gaseous HfCp(OMe)2, name: (cyclopentadienyl)dimethoxohafnium by r2SCAN-D4//ωB97X-D3(BJ) (remark: not checked against measurements) => ionisation energy (vertical) 5.85 eV, AIE 5.72 eV
organosilicate glass (SiCOH) with two methyl groups to three Si (modelled as Si27C18O45H54), reaction Si-O + H2O → Si-OH + H-O of one molecule with one Si-O bond, at one 1.63 Å bond picked for a low transition state, with the attacked Si bonded to 4 O, and the leaving O to 2 Si at an angle of 126° to the bond by rev-vdW-DF2 on r2SCAN+rVV10 geometries (remark: barely checked against measurements; the glass is a bond-switching model; probably about 0.2 eV too low, to judge by coupled cluster on molecules) => TS energy (relative to the isolated molecule and bare glass) 0.86 eV, energy barrier relative to the most stable pre-reaction complex at the bond 1.28 eV
sapphire (aluminium oxide), Sn(Al), direction-averaged, q = +1, n_def = 1e20 cm⁻³, carrier-phonon scattering not included by PBEsol (partly with r2SCAN force constants) + T-matrix and Boltzmann transport (remark: the same calculation in r2SCAN missed its lab check on dopants that give free carriers) => lattice thermal conductivity at 300 K with defect scattering from the mass difference only 28.1 W m⁻¹ K⁻¹
O atom loss from gaseous TaO2H to form Ta(O)H by ωB97M-V//ωB97X-D3(BJ) (remark: not checked against measurements; a ground state's spin is unsure) => BDE(0 K) 7.15 eV
reaction Ru(cymene)(chd)* → Ru(cyclo[C(CH(CH3)2)CHCHC(CH2)CHCH])(chd)* + H* on Ru(0001) precovered with 0.6 cymene per nm², 1.59 nm² cell, chd: 1,3-cyclohexadiene, cymene: p-cymene by harmonic transition-state theory on r2SCAN+rVV10//rev-vdW-DF2 (remark: the same calculation in rev-vdW-DF2 missed its lab check on clean surfaces' barriers; may be too fast, as any rise to the separated fragments isn't counted) => log10 k_fwd (s⁻¹) at 200 °C 8.7, log10 k_fwd (s⁻¹) at 300 °C 9.4, log10 k_fwd (s⁻¹) at 400 °C 10.0
PtAl in P213, suspended 0.75 nm diameter [111]-oriented nanowire, 26 atoms/cell, cell formula Al13Pt13 by PBEsol on rescaled r2SCAN geometries (remark: partly reconstructed from the ideal cut) => DOS at EF 0.393 states/(eV atom)
bare Cu(100), ordered monolayer of the carboxylic acid C13H26O2 (R-COOH → RCOO* + ½ H2, R = dodecyl), 4.51 molecules per nm², 2 per cell by r2SCAN+rVV10 on rev-vdW-DF2 geometries (remark: not checked against measurements) => energy change per molecule on reaction of the gas with the uncoated surface (negative if energy is released) -2.13 eV, work function Φ of the uncoated substrate 4.65 eV
YPtAs in P63/mmc, structure optimized with r2SCAN by HSE06 hybrid DFT => Fermi velocity averaged over the Fermi surface 6.70 ×10⁵ m/s
zinc blende ZnS, V(S)–H(i) center, most stable configuration of each charge state by r2SCAN meta-GGA (remark: not checked against measurements) => (+/−) defect level above the top of the valence band 2.00 eV, pressure coefficient of ε(+1/-1) − EV -45 meV/GPa, pressure coefficient of the (+1/-1) transition level relative to the conduction band, as depth below the CBM 104 meV/GPa
gas-phase dissociative electron attachment e⁻ + Si(NEtMe)(OMe)2 → Si(OMe)2 + NEtMe⁻ by PBE0-D3(BJ)//ωB97X-D3(BJ) (remark: not checked against measurements) => 0 K thermochemical limit for the reaction 1.45 eV
reaction C2H4* → 2 CH2* on Si-terminated C49-TiSi2(021) (axes a < c < b) by r2SCAN+rVV10//rev-vdW-DF2 (remark: not checked against measurements) => reaction energy for separately adsorbed reactants and products 0.00 eV
amorphous InGaZnO4, O atom (bonded to 1 In, 1 Ga and 2 Zn; 3.05 Å from the defect) at interstitial H (charge -1; as H on metal; nearest metals Zn at 1.6 Å, Zn at 1.8 Å, Ga at 2.6 Å, Zn at 2.7 Å and In at 3.2 Å) by LAK on r2SCAN geometries (remark: such values missed their lab check; a learned potential made the glass; usually not the lowest form at this charge) => NQCC C_Q for ¹⁷O 2.55 MHz
the third transition state in the aqueous cleavage of the Si-N bond of Si(NHSiH3)3-NH2 (a cluster model of silicon nitride) by H3PO4 with H3O⁺, 3 further explicit waters, etchant at 1 mol/L, its parts already together, associative path; at this point: Si-N breaks by ωB97M-V/SMD//B3LYP-D4 => WBI of the Si–N bond to the leaving group 0.09, IAO charge on the central Si atom 1.79 e, IAO partial charge of the leaving nitrogen atom -0.87 e
the 180° domain wall on (100) in polar orthorhombic (Pca21) ZrO2, with the tetragonal pattern reversed and the polar layers in register, strained across the polar axis by 0% along a and -3% along b by r2SCAN+rVV10 (remark: not checked against measurements) => domain wall energy 152.4 mJ/m², coherent wall-motion barrier per step with O passing through the cation plane 33.9 mJ/m², field that removes the barrier for the whole wall to move at 0 K (with oxygen crossing the cation plane) 3.2 MV/cm, polarisation change across the domain wall, with oxygen crossing the cation plane 126.9 μC/cm2, wall-normal expansion -4 pm
BH3 adsorption on Si(100)-2×1 with a single H on each atom of every dimer, molecular adsorbate, areal density 0.85 nm⁻² by RPBE-D3//r2SCAN+rVV10 (remark: not checked against measurements; counts from the monomer, though the vapour can be largely dimers) => ΔE_ads (negative means binding) -0.78 eV
amorphous SiO2 with 4.1 OH per nm², reaction [C4H11O2Si]* + Mo(CO)6 → [C4H11O2Si]Mo(CO)5* + CO at a full inhibitor layer of butyltrihydroxysilane (bound by Si(nBu)(OH)3 + H* → SiC4H11O2* + H2O; 2.8 per nm²), 1.45 nm² cell, gas at 10 Pa by transition-state theory on r2SCAN+rVV10 (remark: not checked against measurements; an unconfirmed saddle; one patch of a glass that a learned potential made; the separated products may be too high; the slab has a lower form; with estimated vibrations) => base-10 logarithm of the per-site net rate in s⁻¹ at 150 °C, assuming no competing reactions -9.3, base-10 logarithm of the per-site net rate in s⁻¹ at 250 °C, assuming no competing reactions -7.6, base-10 logarithm of the per-site net rate in s⁻¹ at 350 °C, assuming no competing reactions -6.4